Simulation summary

Crystal & Space group & Theory & Average volume per atom [Å^3/atom] \\
\hline
Er$_{2}$Th$_{3}$Mg$_{3}$ & Im$\bar{3}$m & r2SCAN & 29.5 \\
Sc$_{2}$HfZr$_{4}$Ir$_{3}$ & P4/mbm & r2SCAN & 21.0 \\